eta-AuSn4(001) surface in Ccce, t_film = 9.8 Å by PBEsol (remark: doubtful) -> density of states within about 0.2 eV of the Fermi level 0.467 states/eV per atom
ZrTiN2 in R-3m, (10-10) surface, 3.6 Å film by PBE -> work function 3.70 eV
MnS (manganous sulfide) in R-3m, antimony atom occupying a sulfur lattice site (Sb_S), 1-in-14 replacement by PBEsol (remark: doubtful: the moment doesn't fit the electron count, so bands are partly filled on this k-mesh) -> net spin moment of the cell 0.709 μB, largest spin moment on one atom 3.941 μB
CrFeRh2 in Pmmm by PBEsol (remark: doubtful) -> magnetic moment 0.53 μB/atom